DFT results

LDA gives MnPd8 in I4/mmm, no. 139 (spin-paired calculation) a density of states within about 0.4 eV of the Fermi level of 1.790 states/eV per atom.
r²SCAN+rVV10 predicts that NbWSe5 in P21/m, no. 11 has a density of states within about 0.4 eV of the Fermi level of 0.182 states/eV per atom.
PBEsol predicts that MoTi3S6Se2 in C2/m (on the lattice of MoSn3S6Se2) has a density of states within about 0.4 eV of the Fermi level of 0.528 states/eV per atom.
r²SCAN gives ordered Sc4CNSe1.5S0.5 in C2/m, no. 12 ((001) in-plane biaxial strain of -4.5%) a density of states within about 0.4 eV of the Fermi level of 0.248 states/eV per atom, an energy relative to the unstrained cell of 63.15 meV/atom and a mean in-plane stress, positive in tension of -15.19 GPa.